hybrid DFT (HSE06) run on HgPo (mercury polonide) (space group P3_121, No. 152), Ga incorporated on the Hg sublattice (Ga_{Hg}), 1/12 substitution finished: substitutional energy = 0.5 eV